Relaxed structures from a DFT study of these cases:
- an O vacancy with 2 N in place of 2 O beside it near the interface of amorphous SiO2 on amorphous InGaZnO4
- an O vacancy near the interface of amorphous SiO2 on amorphous InGaZnO4

They can include metastable forms and reference structures, such as a clean host or a free molecule. Learned potentials proposed many of the starting structures, and made any amorphous part.

A periodic cell (Ga20In20N2O147Si35Zn20, charge +2), relaxed in r2SCAN:
244
Lattice="11 0 0 0 11 0 0 0 26.3236" pbc="T T T"
O 6.863 4.537 0.035
Si 9.275 10.119 0.141
O 7.582 9.994 0.217
O 6.659 1.897 0.423
O 4.589 10.303 0.354
O 1.536 7.494 0.544
O 9.724 0.572 0.554
O 4.593 3.791 0.551
Zn 0.467 5.804 0.587
Zn 8.772 2.167 0.668
O 2.048 2.587 0.688
Ga 6.241 0.167 0.779
O 1.871 10.443 0.767
In 5.412 5.808 0.945
O 9.578 5.991 1.111
O 6.749 7.411 1.182
O 9.954 9.034 1.172
Zn 2.929 3.967 1.907
Ga 0.801 8.836 1.863
In 1.688 1.096 2.114
In 8.697 7.555 2.064
O 8.991 3.218 2.255
O 1.017 4.829 2.269
Zn 4.419 9.523 2.442
O 6.046 10.916 2.569
O 4.255 5.484 2.666
O 2.437 8.555 2.849
Ga 10.58 3.771 2.929
O 3.348 0.017 3.144
O 5.987 3.018 3.146
O 0.58 10.414 3.12
O 10.742 7.597 3.183
O 3.079 2.599 3.289
O 0.435 2.203 3.459
Zn 7.806 2.618 3.624
Zn 3.454 7.061 3.586
In 4.871 1.359 3.732
Ga 5.512 4.645 3.811
O 8.049 8.63 3.821
Zn 0.674 6.041 3.941
O 4.925 8.326 3.937
O 7.03 5.737 3.986
Ga 2.124 9.995 4.138
Zn 7.194 10.381 4.1
O 8.427 0.882 4.378
O 10.142 4.747 4.517
In 10.572 0.675 4.623
Zn 6.551 7.509 4.598
O 2.32 6.292 4.947
In 9.852 8.313 4.948
Ga 2.414 2.343 5.002
O 5.599 10.929 5.293
O 1.808 0.625 5.352
O 4.779 4.843 5.474
O 7.254 3.224 5.625
O 4.264 2.195 5.66
In 8.177 5.173 5.674
O 2.626 9.099 5.675
Zn 4.7 9.164 5.805
O 10.783 9.923 5.782
O 1.741 3.73 5.983
Zn 10.803 3.834 6.198
Ga 3.074 5.018 6.231
O 0.149 7.134 6.214
O 10.207 1.96 6.283
O 8.533 7.245 6.299
In 8.035 1.384 6.479
Ga 1.896 7.603 6.502
O 5.985 7.842 6.563
Ga 5.516 3.55 6.702
Ga 4.612 0.774 6.861
O 8.17 10.29 6.858
In 1.98 10.56 7.288
O 9.492 4.899 7.352
O 3.115 6.488 7.397
Ga 7.508 8.613 7.427
O 4.233 10.082 7.546
O 6.064 1.709 7.564
O 6.627 4.941 7.583
Zn 9.996 9.976 7.567
Ga 10.054 6.77 7.685
O 3.926 4.005 7.768
O 3 1.293 7.918
Zn 5.241 6.53 7.909
O 1.662 8.648 8.241
Zn 10.56 1.797 8.281
O 8.673 2.301 8.326
O 0.298 0.04 8.503
O 9.291 8.339 8.505
Ga 2.664 2.939 8.603
Ga 7.945 4.008 8.599
O 0.793 3.247 8.801
O 0.414 6.172 8.86
O 6.765 9.081 9.073
Ga 6.336 1.349 9.371
In 2.369 6.899 9.431
O 4.476 7.472 9.497
Ga 10.855 4.627 9.636
In 4.717 9.513 9.625
O 6.665 3.15 9.809
O 9 4.72 9.962
Zn 0.915 9.516 9.987
O 4.935 0.494 10.158
O 7.736 0.574 10.28
In 8.432 9.53 10.253
O 3.246 2.912 10.413
Zn 5.084 3.993 10.679
O 3.474 5.517 10.702
O 2.687 10.073 10.816
O 6.28 5.713 10.871
O 10.337 10.107 10.955
O 1.399 7.842 11.121
In 3.155 1.013 11.26
O 0.471 4.772 11.383
Ga 8.021 5.568 11.363
Ga 4.817 6.709 11.405
O 9.793 2.098 11.623
In 7.762 2.269 11.59
Zn 2.33 4.233 11.572
O 9.105 7.018 11.645
O 4.691 8.571 11.928
O 7.34 9.195 12.004
Ga 10.653 0.548 12.076
O 5.736 2.565 12.089
O 1.29 1.401 12.351
In 0.204 6.74 12.438
Zn 10.215 3.732 12.523
O 8.117 4.146 12.573
In 2.675 8.808 12.713
Zn 8.489 8.14 13.059
O 4.614 6.025 13.178
Ga 5.783 9.479 13.185
O 3.765 1.35 13.305
O 6.174 0.334 13.403
Si 5.333 1.771 13.456
O 2.585 4.228 13.509
O 2.137 6.853 13.54
O 9.853 10.748 13.611
O 10.288 5.37 13.722
O 10.257 8.134 13.805
O 1.301 9.818 13.88
Si 3.235 5.698 13.95
In 2.013 2.253 14.147
O 8.358 1.804 14.307
Si 10.788 9.583 14.319
O 4.246 9.381 14.409
Zn 7.907 10.905 14.375
In 7.208 4.054 14.542
O 7.301 6.179 14.506
N 7.255 8.903 14.464
O 10.891 3.039 14.551
O 5.65 2.757 14.679
Si 10.351 4.638 15.127
Si 9.485 2.376 15.303
Si 6.98 7.485 15.286
O 3.529 5.688 15.554
N 8.942 3.933 15.766
O 10.367 9.707 15.9
Si 4.195 9.877 15.966
O 2.193 2.288 16.125
O 0.333 5.382 16.131
O 10.09 1.303 16.335
O 5.572 10.711 16.251
O 2.916 10.778 16.331
O 8.049 10.801 16.682
O 6.529 7.439 16.787
Si 9.689 10.816 16.851
O 4.238 8.642 17.018
O 4.692 3.874 17.057
Si 3.709 5.153 17.062
Si 2.598 1.15 17.168
Si 6.612 0.278 17.347
O 6.473 1.886 17.431
Si 0.74 5.386 17.695
O 2.277 4.88 17.768
Si 5.229 7.645 17.802
O 3.933 1.543 18.013
Si 5.125 2.632 17.987
O 4.497 6.242 17.977
O 1.432 0.889 18.249
O 0.62 6.917 18.229
O 10.141 10.604 18.364
O 10.731 4.438 18.52
O 6.447 10.683 18.831
Si 0.119 0.659 19.14
O 5.86 8.185 19.187
O 10.216 1.986 19.319
O 5.453 3.158 19.473
O 2.613 8.052 19.588
Si 1.143 7.366 19.69
Si 10.45 3.499 19.81
Si 5.862 9.65 19.931
O 4.309 9.91 20.306
O 0.177 8.43 20.439
O 3.211 4.164 20.46
O 0.526 0.053 20.562
O 1.268 6.02 20.566
O 0.763 3.472 20.745
Si 4.772 3.888 20.729
O 9.178 4.022 20.677
Si 3.345 8.741 20.869
O 5.452 5.34 20.967
Si 1.818 4.615 21.121
O 6.665 9.741 21.316
Si 0.671 9.676 21.378
O 4.117 7.587 21.7
O 2.213 9.411 21.798
O 4.927 2.982 22.052
Si 5.097 6.389 22.143
Si 8.823 3.94 22.256
O 7.517 3.034 22.511
O 6.5 7.039 22.556
O 1.953 4.8 22.709
O 10.845 9.806 22.735
Si 6.74 10.364 22.836
O 6.063 0.829 22.899
O 8.557 5.411 22.92
O 8.945 8.043 22.89
Si 6.099 2.427 23.012
O 10.13 3.397 23.03
O 8.332 10.604 23.076
Si 7.925 6.861 23.249
O 4.423 5.555 23.386
Si 9.445 9.497 23.428
Si 2.961 5.056 23.926
O 6.087 9.428 23.968
O 5.774 2.905 24.527
Si 10.541 3.413 24.597
O 2.975 3.654 24.75
O 0.716 2.317 24.779
O 2.423 6.309 24.814
O 7.688 6.873 24.869
O 9.672 9.509 25.02
O 2.838 9.081 25.123
O 2.982 0.915 25.192
O 10.89 4.901 25.207
Si 2.212 2.367 25.405
O 9.12 3.144 25.377
In 6.31 8.38 25.675
In 8.722 5.233 25.762
Si 2.768 7.574 25.768
Si 3.051 10.468 25.968
Si 5.907 3.223 26.102
O 4.333 7.333 26.273

A periodic cell (Ga20In20N2O147Si35Zn20, charge +2), relaxed in r2SCAN:
244
Lattice="11 0 0 0 11 0 0 0 26.3236" pbc="T T T"
O 6.857 4.502 0.098
Si 9.285 10.092 0.114
O 7.588 9.956 0.177
O 4.613 10.26 0.34
O 6.646 1.865 0.436
O 9.707 0.551 0.539
O 4.577 3.758 0.587
Zn 0.431 5.782 0.587
O 1.527 7.454 0.558
Zn 8.773 2.15 0.665
O 2.048 2.523 0.724
Ga 6.256 0.124 0.774
O 1.902 10.385 0.804
In 5.409 5.791 0.958
O 9.54 6.005 1.084
O 6.684 7.444 1.207
O 9.97 9.024 1.159
Zn 2.966 3.912 1.921
Ga 0.862 8.791 1.869
In 8.664 7.577 2.019
In 1.758 1.03 2.156
O 1.05 4.78 2.24
O 9.049 3.206 2.255
Zn 4.533 9.445 2.552
O 6.097 10.854 2.575
O 4.312 5.441 2.702
O 2.58 8.509 2.847
Ga 10.665 3.685 2.922
O 10.843 7.554 3.133
O 6.056 2.967 3.183
O 0.653 10.332 3.16
O 3.436 10.978 3.177
O 3.146 2.578 3.351
O 0.481 2.12 3.456
Zn 7.871 2.524 3.582
Zn 3.588 7.034 3.643
In 4.955 1.307 3.782
Ga 5.591 4.616 3.818
O 8.123 8.623 3.805
Zn 0.764 6.003 3.893
O 7.095 5.709 3.97
O 5.079 8.253 4.1
Ga 2.212 9.929 4.142
Zn 7.263 10.347 4.113
O 8.494 0.853 4.396
O 10.316 4.628 4.553
In 10.643 0.639 4.681
Zn 6.754 7.456 4.809
O 2.393 6.224 4.925
In 9.944 8.287 4.88
Ga 2.556 2.295 5.075
O 5.718 10.906 5.347
O 1.872 0.601 5.356
O 4.857 4.797 5.492
In 8.387 5.064 5.519
O 4.389 2.157 5.724
O 7.324 3.219 5.667
O 2.718 9.051 5.684
O 10.855 9.866 5.801
Zn 4.809 9.121 5.899
O 8.633 7.094 6.098
O 1.923 3.632 6.189
Ga 3.182 5.051 6.234
O 0.203 7.078 6.152
O 10.23 1.923 6.34
Zn 10.943 3.746 6.299
In 8.079 1.388 6.506
Ga 1.917 7.579 6.496
Ga 5.632 3.549 6.718
O 6.165 7.878 6.79
O 8.292 10.34 6.911
Ga 4.743 0.765 6.973
In 2.064 10.538 7.254
O 9.52 4.816 7.375
O 3.028 6.428 7.426
Ga 10.038 6.723 7.569
Ga 7.528 8.827 7.612
Zn 10.109 9.928 7.601
O 4.33 10.065 7.589
O 6.176 1.701 7.674
O 6.675 4.932 7.669
O 3.055 1.259 7.909
O 4.079 3.959 7.884
O 1.657 8.665 8.197
Zn 5.722 6.608 8.342
Zn 10.501 1.746 8.372
Ga 2.572 2.927 8.4
O 9.242 8.263 8.432
O 0.395 0.06 8.483
O 8.606 2.208 8.474
Ga 8.03 4.002 8.583
O 0.731 3.277 8.686
O 0.365 6.249 8.838
O 6.906 9.303 9.29
In 2.39 6.939 9.386
Ga 6.633 1.39 9.534
O 4.445 7.613 9.486
Ga 10.88 4.672 9.586
In 4.802 9.599 9.72
Zn 4.883 4.096 9.783
O 6.646 3.283 9.861
O 9.031 4.697 10.025
Zn 1.063 9.586 9.95
O 5.081 0.588 10.1
O 3.195 2.936 10.226
O 6.442 6.23 10.429
O 3.653 5.518 10.536
In 8.633 9.158 10.467
O 7.852 0.76 10.832
O 2.806 10.146 10.816
O 10.439 10.193 10.817
In 3.302 1.104 11.14
O 1.501 7.919 11.079
O 0.713 4.91 11.235
Ga 8.028 5.805 11.209
O 9.952 2.349 11.367
Ga 4.902 6.72 11.369
Zn 2.557 4.26 11.493
O 9.156 7.216 11.511
In 7.907 2.792 11.611
Ga 10.739 0.725 11.803
O 4.783 8.542 12.011
O 1.343 1.642 12.194
O 5.916 2.344 12.232
In 0.278 6.799 12.343
O 7.611 9.394 12.28
Zn 10.912 3.601 12.415
O 7.715 4.627 12.587
In 2.739 8.879 12.73
Zn 7.988 0.149 12.878
O 4.684 5.874 13.088
O 3.796 1.159 13.216
Zn 8.516 7.964 13.33
O 2.599 4.183 13.427
O 2.227 6.835 13.428
O 9.985 10.977 13.369
Si 5.374 1.526 13.508
O 10.37 5.314 13.525
Ga 5.787 9.215 13.483
O 6.137 0.068 13.617
O 10.379 8.268 13.608
O 8.328 1.904 13.729
O 1.346 10.006 13.795
Si 3.274 5.65 13.877
In 2.144 2.142 14.089
Si 10.803 9.745 14.137
N 6.932 7.99 14.35
O 10.862 2.977 14.415
In 6.829 4.043 14.423
O 4.109 9.233 14.532
O 5.52 2.522 14.76
Si 9.347 2.306 14.924
Si 10.267 4.575 14.936
N 8.778 3.86 15.361
O 3.498 5.641 15.485
Si 6.538 7.077 15.63
O 6.463 5.539 15.725
O 10.197 9.786 15.653
O 2.174 2.349 16.041
O 9.696 1.287 16.087
O 0.073 5.308 16.093
Si 3.974 9.821 16.063
O 5.35 10.618 16.34
O 2.722 10.817 16.283
Si 9.45 10.787 16.68
O 7.853 10.618 16.79
Si 3.612 5.1 17.012
O 6.242 7.797 17.002
Si 2.488 1.205 17.123
O 4.574 3.816 17.072
O 3.845 8.663 17.198
Si 6.446 0.16 17.385
O 6.349 1.784 17.457
O 2.135 4.805 17.618
Si 0.598 5.299 17.636
O 3.802 1.521 18.021
Si 5.028 2.578 17.996
O 4.308 6.215 17.963
Si 4.902 7.698 17.957
O 1.259 1.087 18.143
O 10.098 10.617 18.133
O 0.532 6.821 18.207
O 10.626 4.34 18.497
O 6.191 10.619 18.891
Si 10.991 0.642 19.012
O 10.044 1.912 19.345
O 5.476 8.156 19.395
O 5.366 3.123 19.479
Si 1.019 7.271 19.686
O 2.485 7.983 19.663
Si 10.339 3.426 19.81
Si 5.609 9.66 20.044
O 0.487 10.92 20.35
O 3.099 4.075 20.435
O 0.002 8.318 20.393
O 4.075 9.945 20.498
O 1.142 5.925 20.564
O 0.658 3.382 20.738
Si 4.67 3.867 20.718
O 9.097 3.999 20.695
O 5.282 5.353 20.94
Si 3.157 8.697 20.974
Si 1.716 4.526 21.118
Si 0.475 9.611 21.279
O 6.49 9.757 21.382
O 3.952 7.566 21.821
O 1.955 9.295 21.861
O 4.868 3.003 22.067
Si 4.975 6.37 22.158
Si 8.755 3.905 22.276
O 7.463 2.976 22.531
O 6.4 7.001 22.541
O 10.561 9.905 22.547
O 1.893 4.717 22.706
O 8.828 8.018 22.916
Si 6.543 10.35 22.908
O 5.905 0.831 22.976
Si 6.021 2.428 23.038
O 10.079 3.381 23.04
O 8.464 5.373 22.954
O 8.12 10.56 23.228
Si 7.813 6.826 23.258
O 4.358 5.499 23.404
Si 9.302 9.493 23.423
Si 2.892 5.005 23.929
O 5.85 9.395 23.996
O 5.739 2.935 24.554
Si 10.502 3.389 24.605
O 0.671 2.29 24.817
O 2.92 3.619 24.783
O 2.351 6.275 24.799
O 7.569 6.84 24.879
O 9.706 9.503 24.985
O 2.822 9.039 25.136
O 2.948 0.869 25.212
O 10.851 4.879 25.21
Si 2.175 2.319 25.435
O 9.075 3.131 25.378
In 8.683 5.225 25.741
In 6.208 8.374 25.688
Si 2.738 7.525 25.758
Si 3.064 10.42 25.981
Si 5.891 3.199 26.134
O 4.296 7.258 26.255

A periodic cell (Ga20In20N2O147Si35Zn20, charge +3, net moment 1 μB), relaxed in r2SCAN:
244
Lattice="11 0 0 0 11 0 0 0 26.3236" pbc="T T T"
Si 9.338 10.073 0.098
O 7.647 9.957 0.188
O 4.735 10.229 0.161
O 6.741 1.863 0.417
O 9.791 0.532 0.503
O 1.609 7.431 0.513
Zn 8.845 2.121 0.613
O 4.676 3.733 0.587
Zn 0.502 5.762 0.557
Ga 6.289 0.129 0.729
O 2.191 2.463 0.745
O 2.055 10.356 0.812
In 5.462 5.776 0.915
O 9.595 5.968 1.016
O 10.045 9.016 1.137
O 6.698 7.448 1.158
Ga 0.968 8.746 1.831
Zn 3.041 3.867 1.948
In 8.687 7.553 1.875
In 1.861 0.983 2.182
O 9.08 3.209 2.19
O 1.109 4.721 2.183
O 6.052 10.813 2.509
Zn 4.59 9.421 2.611
O 4.333 5.43 2.662
Ga 10.731 3.623 2.845
O 2.753 8.479 2.817
O 0.005 7.498 3.043
O 6.037 2.87 3.183
O 0.733 10.251 3.154
O 3.489 10.965 3.309
O 0.482 2.037 3.376
Zn 7.876 2.475 3.453
O 3.174 2.576 3.456
O 8.202 8.581 3.64
Zn 3.713 7.015 3.705
Ga 5.573 4.543 3.768
Zn 0.849 5.934 3.843
O 7.028 5.686 3.882
Zn 7.383 10.289 3.855
In 5.012 1.244 3.979
Ga 2.257 9.845 4.136
O 8.542 0.829 4.25
O 5.178 8.276 4.254
O 10.396 4.547 4.476
In 10.645 0.633 4.683
In 10.008 8.234 4.723
Zn 6.869 7.461 4.842
O 2.447 6.182 4.909
Ga 2.553 2.247 5.156
In 8.444 4.986 5.28
O 6.148 10.907 5.28
O 1.744 0.608 5.442
O 4.794 4.628 5.429
O 7.319 3.214 5.605
O 2.749 9.051 5.69
O 8.611 7.013 5.814
O 10.655 9.852 5.767
O 4.253 1.916 5.918
O 0.207 7.034 6.034
Zn 4.96 9.338 5.963
In 7.886 1.27 6.341
O 1.864 3.599 6.3
Zn 10.852 3.671 6.292
Ga 3.191 5.046 6.259
O 10.064 1.883 6.35
Ga 1.914 7.564 6.457
Ga 5.661 3.573 6.719
O 6.241 8.023 6.915
O 9.442 4.823 7.215
In 2 10.531 7.268
O 3.068 6.466 7.41
Ga 10.011 6.683 7.436
O 8.262 10.566 7.439
Ga 4.517 1.037 7.641
O 6.157 1.9 7.62
Zn 10.11 9.804 7.617
O 4.277 10.213 7.574
O 6.569 4.974 7.683
O 3.99 3.944 7.834
Ga 7.537 8.93 7.857
O 1.529 8.666 8.082
O 2.732 1.322 8.251
Zn 10.3 1.675 8.349
Ga 2.311 3.128 8.305
O 9.208 8.149 8.278
Zn 5.686 6.702 8.357
Ga 8.02 4.141 8.485
O 0.289 0.019 8.56
O 8.456 2.318 8.619
O 0.476 3.286 8.732
O 0.418 6.222 8.673
In 2.307 7.093 9.342
Ga 6.779 1.593 9.467
O 4.369 7.743 9.454
Ga 10.808 4.796 9.593
O 6.906 9.286 9.571
O 5.021 0.807 9.675
Zn 4.674 4.244 9.728
O 8.962 5.032 9.806
In 4.806 9.707 9.82
O 6.416 3.404 9.983
O 2.959 3.209 10.143
Zn 0.876 9.794 10.072
O 6.349 6.321 10.389
O 3.456 5.669 10.544
In 2.952 1.251 10.653
O 2.785 10.229 10.675
In 8.465 9.684 10.854
O 7.56 0.878 11.039
O 1.408 8.134 11.048
Ga 8.034 6.125 11.054
O 10.34 10.579 11.132
O 0.423 5.117 11.318
Ga 4.79 6.83 11.293
Zn 2.246 4.4 11.511
O 9.111 7.555 11.533
In 7.462 3.1 11.763
Ga 10.619 1.185 11.948
O 9.497 2.595 11.885
O 4.812 8.682 11.933
O 1.243 1.982 12.066
O 8.093 4.928 12.442
In 0.236 7.102 12.385
Zn 10.027 4.314 12.472
O 3.587 1.165 12.63
In 2.76 9.068 12.702
O 7.648 9.601 12.773
Zn 7.57 0.508 13.043
O 5.893 2.577 12.99
O 4.578 6.152 13.03
O 2.587 4.356 13.427
Si 4.93 1.341 13.462
O 2.158 7.043 13.456
Zn 8.621 8.028 13.477
Ga 5.834 9.056 13.499
O 5.762 10.986 13.538
O 10.384 8.767 13.583
O 10.363 5.785 13.749
O 1.441 10.327 13.759
O 10.211 0.694 13.89
In 2.272 2.278 13.942
Si 3.23 5.845 13.867
N 6.958 7.579 14.327
Si 10.951 10.109 14.287
O 7.946 1.88 14.482
O 4.136 9.124 14.484
O 10.086 3.417 14.685
O 4.423 1.94 14.885
Si 9.516 1.906 14.901
O 6.238 5.021 15.033
Si 10.041 5.04 15.136
In 6.189 3.049 15.2
O 3.479 5.745 15.49
Si 7.05 6.298 15.533
O 1.712 1.893 15.819
N 8.555 5.518 15.814
O 10.433 10.002 15.824
Si 4.095 9.642 16.035
O 0.219 5.315 16.16
O 5.456 10.505 16.247
O 9.756 1.431 16.41
O 2.791 10.513 16.391
O 7.937 10.658 16.718
O 4.61 3.783 16.91
O 6.587 7.079 16.866
Si 9.538 10.869 16.866
Si 2.341 0.97 16.981
Si 3.657 5.141 16.978
O 4.25 8.412 17.056
O 6.238 1.811 17.18
Si 6.499 0.141 17.27
O 2.238 4.746 17.646
Si 0.693 5.258 17.692
O 3.645 1.525 17.808
Si 5.307 7.447 17.801
Si 4.879 2.515 17.905
O 4.469 6.082 18.012
O 1.227 0.833 18.129
O 0.601 6.771 18.265
O 9.985 10.562 18.365
O 10.72 4.28 18.525
O 6.268 10.75 18.808
Si 0.012 0.566 19.139
O 5.917 8.14 19.136
O 10.117 1.881 19.427
O 5.297 2.987 19.37
O 2.595 7.897 19.595
Si 1.122 7.228 19.721
Si 10.423 3.399 19.853
Si 5.828 9.6 19.879
O 4.276 9.787 20.282
O 0.159 8.307 20.445
O 3.177 4.043 20.454
O 0.557 10.918 20.49
O 1.234 5.892 20.615
Si 4.737 3.76 20.684
O 9.191 4.014 20.726
O 0.751 3.337 20.761
O 5.44 5.204 20.88
Si 3.34 8.606 20.854
Si 1.796 4.483 21.148
O 6.676 9.736 21.231
Si 0.681 9.564 21.35
O 4.146 7.464 21.666
O 2.213 9.276 21.789
O 4.972 2.867 21.999
Si 5.123 6.255 22.075
Si 8.858 3.883 22.307
O 6.55 6.877 22.446
O 7.548 2.978 22.538
O 1.964 4.632 22.734
O 10.858 9.743 22.7
Si 6.763 10.297 22.771
O 6.095 0.759 22.923
O 8.96 7.966 22.865
Si 6.127 2.356 23.011
O 10.186 3.319 23.032
O 8.353 10.531 23.025
O 8.601 5.328 23.061
Si 7.923 6.808 23.248
O 4.45 5.43 23.326
Si 9.461 9.426 23.39
O 6.119 9.292 23.84
Si 2.993 4.97 23.914
O 5.785 2.845 24.523
Si 10.611 3.36 24.596
O 2.445 6.265 24.735
O 0.775 2.273 24.847
O 3.025 3.612 24.812
O 7.644 6.871 24.858
O 9.71 9.453 24.979
O 2.87 9.025 25.079
O 3.024 0.85 25.168
O 10.944 4.859 25.18
Si 2.284 2.3 25.447
O 9.174 3.106 25.352
In 8.755 5.207 25.643
In 6.244 8.4 25.637
Si 2.811 7.511 25.702
Si 3.153 10.4 25.922
Si 5.968 3.179 26.092
O 4.369 7.244 26.184
O 6.918 4.503 26.32

A periodic cell (Ga20In20N2O147Si35Zn20, charge +3, net moment 1 μB), relaxed in r2SCAN:
244
Lattice="11 0 0 0 11 0 0 0 26.3236" pbc="T T T"
Si 9.236 10.108 0.101
O 7.543 9.977 0.225
O 4.563 10.302 0.374
O 9.698 0.552 0.525
O 6.671 1.907 0.488
O 1.523 7.483 0.536
O 4.588 3.747 0.597
Zn 0.431 5.805 0.552
Zn 8.765 2.153 0.708
O 2.009 2.582 0.719
Ga 6.23 0.171 0.774
O 1.835 10.429 0.775
In 5.407 5.784 0.883
O 9.541 5.973 1.096
O 9.951 9.029 1.121
O 6.732 7.392 1.172
Ga 0.792 8.873 1.813
Zn 2.935 3.984 1.876
In 8.687 7.567 2.037
In 1.672 1.099 2.123
O 9.06 3.158 2.319
O 1.02 4.852 2.256
Zn 4.422 9.579 2.421
O 4.277 5.517 2.647
O 6.037 10.966 2.571
O 2.4 8.596 2.837
Ga 10.628 3.781 2.958
O 3.337 0.07 3.142
O 0.559 10.468 3.143
O 6.031 3.077 3.2
O 10.705 7.644 3.17
O 3.132 2.678 3.301
Zn 3.47 7.116 3.484
O 0.545 2.267 3.594
In 4.875 1.425 3.722
Zn 7.835 2.642 3.678
Ga 5.525 4.713 3.803
O 8.066 8.681 3.81
Zn 0.658 6.107 3.87
O 4.926 8.374 3.9
O 7.038 5.802 4
Ga 2.126 10.019 4.126
Zn 7.207 10.433 4.059
O 8.454 0.896 4.425
O 10.189 4.77 4.543
Zn 6.562 7.593 4.564
In 10.595 0.706 4.684
O 2.319 6.346 4.856
Ga 2.376 2.384 4.956
In 9.859 8.374 4.951
O 5.61 0.024 5.272
O 1.847 0.659 5.381
O 4.794 4.917 5.499
In 8.233 5.235 5.63
O 4.261 2.296 5.684
O 7.316 3.274 5.671
O 2.659 9.142 5.665
Zn 4.733 9.247 5.751
O 10.79 9.952 5.846
O 1.82 3.733 6.107
Ga 3.047 5.11 6.071
Zn 10.839 3.843 6.219
O 0.18 7.149 6.188
O 10.209 1.991 6.347
O 8.583 7.287 6.341
In 8.065 1.397 6.511
Ga 1.908 7.661 6.476
O 6.05 7.963 6.545
Ga 5.555 3.595 6.682
Ga 4.628 0.84 6.816
O 8.181 10.33 6.975
O 9.499 4.914 7.349
O 3.113 6.469 7.339
In 2.014 10.609 7.279
O 6.09 1.769 7.521
Ga 7.543 8.657 7.53
O 4.287 10.157 7.534
O 6.658 5.03 7.55
Zn 5.227 6.583 7.674
Ga 10.086 6.799 7.659
Zn 10.01 10.019 7.653
O 3.051 1.33 7.981
O 4.128 4.042 7.992
O 1.708 8.672 8.206
Zn 10.59 1.806 8.345
O 8.68 2.327 8.43
O 0.368 0.069 8.53
Ga 2.652 3.004 8.529
Ga 8.01 4.125 8.526
O 9.355 8.327 8.565
O 0.8 3.299 8.774
O 0.453 6.208 8.844
Ga 6.318 1.489 9.318
O 4.499 7.586 9.293
O 6.862 8.992 9.267
In 2.378 6.971 9.388
In 4.797 9.638 9.549
Ga 10.922 4.673 9.651
O 6.621 3.293 9.759
Zn 4.926 4.262 9.945
O 9.057 4.763 9.941
O 7.87 0.731 9.999
Zn 1.017 9.583 9.97
O 5.073 0.574 10.232
O 3.241 3.039 10.37
In 8.6 9.138 10.494
O 3.618 5.682 10.727
O 2.822 10.107 10.749
O 6.381 5.802 10.855
Ga 5.01 6.935 10.997
O 10.44 10.107 10.965
In 3.205 1.097 11.134
O 1.484 7.881 11.122
In 7.966 2.479 11.292
O 0.596 4.87 11.38
Ga 8.114 5.636 11.367
O 9.973 2.131 11.458
Zn 2.488 4.364 11.63
O 9.059 7.169 11.66
O 4.809 8.539 11.893
Ga 10.829 0.593 11.977
O 1.417 1.499 12.295
O 7.649 9.565 12.31
O 6.209 2.458 12.37
In 0.238 6.835 12.435
Zn 10.391 3.732 12.467
O 8.369 4.177 12.469
In 2.743 8.828 12.695
O 3.882 1.335 13.136
Ga 5.768 9.402 13.299
Zn 8.443 7.987 13.445
Zn 8.12 0.062 13.469
Si 5.431 1.629 13.53
O 2.79 4.261 13.545
O 2.219 6.836 13.53
O 10.08 10.961 13.605
O 6.173 0.174 13.665
O 10.394 5.415 13.73
O 10.308 8.248 13.729
O 1.381 9.868 13.838
O 8.458 1.881 14.142
In 2.223 2.227 14.114
O 4.706 6.221 14.089
In 7.137 3.714 14.268
Si 3.147 5.717 14.266
N 6.733 8.146 14.314
O 4.112 9.399 14.346
Si 10.871 9.662 14.29
O 7.232 5.713 14.39
O 10.938 3.04 14.498
O 5.526 2.584 14.815
Si 6.068 6.665 14.91
Si 10.396 4.617 15.087
Si 9.603 2.248 15.215
N 8.943 3.819 15.648
O 2.968 5.536 15.847
O 10.345 9.708 15.833
Si 4.053 9.764 15.953
O 2.121 2.203 16.083
O 10.055 1.235 16.33
O 0.173 5.303 16.26
O 5.447 10.512 16.309
O 2.787 10.688 16.32
O 5.962 6.807 16.51
O 7.97 10.743 16.64
Si 9.581 10.733 16.817
O 3.998 8.442 16.881
Si 2.483 1.058 17.157
O 4.456 3.796 17.19
Si 6.532 0.168 17.307
Si 3.383 4.992 17.316
O 6.323 1.78 17.401
Si 4.97 7.414 17.675
Si 0.493 5.256 17.849
O 3.803 1.414 18.025
Si 4.992 2.506 18.017
O 1.971 4.618 18.025
O 1.278 0.871 18.202
O 4.091 6.163 18.179
O 0.416 6.797 18.331
O 10.047 10.509 18.326
O 10.391 4.337 18.573
O 6.426 10.604 18.814
O 5.787 8.089 18.909
Si 0.003 0.563 19.129
O 10.07 1.86 19.373
O 5.342 2.984 19.517
O 2.449 7.982 19.571
Si 1.006 7.274 19.758
Si 5.792 9.491 19.791
Si 10.264 3.374 19.876
O 4.235 9.765 20.156
O 3.113 4.034 20.514
O 0.064 8.335 20.528
O 0.476 10.947 20.524
O 1.19 5.937 20.634
O 0.627 3.406 20.735
Si 4.68 3.76 20.758
O 9.009 3.879 20.769
Si 3.268 8.65 20.804
O 5.377 5.212 20.944
Si 1.715 4.507 21.149
O 6.539 9.536 21.224
Si 0.625 9.604 21.392
O 4.077 7.496 21.605
O 2.18 9.343 21.777
O 4.841 2.896 22.107
Si 5.039 6.298 22.089
Si 8.72 3.827 22.356
O 6.456 6.919 22.509
O 7.429 2.926 22.662
O 1.854 4.672 22.745
Si 6.658 10.224 22.714
O 5.977 0.691 22.789
O 10.81 9.765 22.756
O 8.917 7.943 22.863
O 8.255 10.486 22.92
Si 5.996 2.275 23.04
O 8.489 5.308 23.027
O 10.067 3.305 23.073
Si 7.865 6.793 23.241
O 4.342 5.503 23.346
Si 9.377 9.426 23.369
Si 2.888 5.025 23.916
O 6.047 9.325 23.904
O 5.635 2.66 24.581
Si 10.519 3.381 24.625
O 0.696 2.29 24.808
O 2.939 3.668 24.816
O 2.37 6.316 24.77
O 7.631 6.868 24.862
O 9.549 9.491 24.97
O 2.818 9.079 25.127
O 2.96 0.911 25.226
O 10.873 4.886 25.192
Si 2.187 2.36 25.431
O 9.113 3.136 25.438
In 8.693 5.229 25.722
Si 2.742 7.559 25.741
In 6.284 8.367 25.655
Si 3.024 10.457 25.977
Si 5.866 3.163 26.093
O 6.796 4.514 26.211
O 4.307 7.304 26.241
